Simulation summary

[one-shot HSE06 on r2SCAN+rVV10 orbitals and geometries] a free-standing (111) film of 5 cation layers cut from monoclinic (P21/c) ZrO2, with 6 H2O taken up on each face per 49 Å² cell (remark: not checked against measurements; some molecules are loosely bound and turn easily; sensitive to the arrangement of H; the k-mesh can miss a band edge): energy from the valence band maximum to the vacuum level (average of both surfaces) = 6.95 eV, E_vac − E_CBM averaged over both faces = 1.40 eV, calculated E_gap (counting any surface states) = 5.56 eV
[HSE06 on r2SCAN+rVV10 geometries] free-standing HfO2 slab (parent phase: tetragonal P42/nmc, orientation: (112), cation layers: 8), indexed on a 3.6 × 3.6 × 5.2 Å cell, with 1 × (O replaced by NH) on each face per 36 Å² cell (remark: not checked against measurements; it may have no barrier to the lower form; sensitive to the arrangement of H; only metastable; the k-mesh can miss a band edge): energy from the valence band maximum to the vacuum level (average of both surfaces) = 6.25 eV, E_vac − E_CBM averaged over both faces = 1.73 eV, calculated E_gap (counting any surface states) = 4.52 eV
[one-shot HSE06 on r2SCAN+rVV10 orbitals and geometries] a free-standing (110) film of 8 cation layers cut from polar orthorhombic (Pca21) Hf0.5Zr0.5O2, polar axis c, Hf and Zr in alternate planes, with 1 × (O replaced by NH) on each face per 37 Å² cell (remark: not checked against measurements; sensitive to the arrangement of H; the k-mesh can miss a band edge): energy from the valence band maximum to the vacuum level (average of both surfaces) = 6.09 eV, E_vac − E_CBM averaged over both faces = 1.19 eV, calculated E_gap (counting any surface states) = 4.90 eV